[r2SCAN+U] triclinic V5W3O20 (P1): mean atoms-in-molecules (AIM) basin volume for V = 7.1 Å³, mean atoms-in-molecules (AIM) basin volume for W = 9.1 Å³, mean atoms-in-molecules (AIM) basin volume for O = 14.2 Å³